{"formula": "Cu5Al4", "sg": "I4/mmm, tetragonal", "case": "(110) facet, slab thickness = 5.6 Å", "xc": "GGA-PBEsol", "surface energy γ [J m⁻²]": 1.49}
{"formula": "SnGe4Si", "sg": "I-4m2, tetragonal", "case": "(100) facet, film thickness: 6.1 Å, termination: H", "xc": "MS1", "remark": "doubtful: it includes the strain energy of another functional's geometry", "excess energy per unit surface area vs. the bulk and free H2 molecules [J m⁻²]": 0.164}
{"formula": "PtNiCu2Al6", "sg": "Cm", "case": "(010) surface, 6.2 Å film", "xc": "GGA-PBEsol", "D(E) averaged from about 0.2 eV below to about 0.2 eV above E_F [states/eV per atom]": 0.417}
{"formula": "Ti4PdPt3", "sg": "Fmm2, orthorhombic", "xc": "mBEEF", "D(E) averaged from about 0.4 eV below to about 0.4 eV above E_F [states/eV per atom]": 0.905}